Q: What does TM give for Sn2S3Se [Pm] (remark: doubtful: it includes the strain energy of another functional's geometry)?
A: The energy relative to the P-1 order is 1.511 meV/atom.

Q: What does DFT (PBEsol) give for SrCaAg2O4 [C2/c]?
A: The energy relative to the P-1 order is 1.580 meV/atom.

Task: estimate the hybrid DFT (HSE06) result for Hf4Mn2Fe3Co3 [C2/m] (remark: doubtful: it includes the strain energy of another functional's geometry).
Answer: energy relative to the P-1 order 2.176 meV/atom